Calculated properties

We ran PBE0-D3(BJ)/SMD//B3LYP-D4 with no outer waters and a literature proton hydration energy on the aqueous half-reaction [Cu(C5HF6O2)(H2O)4]⁺ + e⁻ ⇌ [Cu(C5HF6O2)(H2O)2] + 2 H2O (ligand, in any protonation state: hexafluoroacetylacetonate) (remark: the same calculation in ωB97M-V/SMD missed its lab check; the method's mean absolute error on like measurements is 0.38 V) and found that its standard reduction potential vs. SHE is 0.29 V.
When the aqueous half-reaction [GeF2(OH)3]⁻ + 2 H⁺ + 2 e⁻ ⇌ [GeF2(OH)]⁻ + 2 H2O is calculated with LC-ωPBE-D3(BJ)/SMD//B3LYP-D4 with no outer waters (remark: the same calculation in ωB97M-V/SMD missed its lab check; the method's mean absolute error on like measurements is 0.44 V), the standard reduction potential vs. SHE is -0.23 V.
When the aqueous [WO₂F(OH)(H₂O)₂]/[WOF(OH)₂(H₂O)₂] couple, [WO₂F(OH)(H₂O)₂] + H⁺ + e⁻ ⇌ [WOF(OH)₂(H₂O)₂] is calculated with LC-ωPBE-D3(BJ)/SMD//B3LYP-D4 with no outer waters (remark: the same calculation in ωB97M-V/SMD missed its lab check; the method's mean absolute error on like measurements is 0.44 V), the standard reduction potential vs. SHE is -0.37 V.
We ran LC-ωPBE-D3(BJ)/SMD//B3LYP-D4 with no outer waters on the aqueous half-reaction [WO2F2(OH)(H2O)]⁻ + H⁺ + e⁻ ⇌ [WOF2(OH)2]⁻ + H2O (remark: the same calculation in ωB97M-V/SMD missed its lab check; the method's mean absolute error on like measurements is 0.44 V) and found that its standard reduction potential vs. SHE is -0.34 V.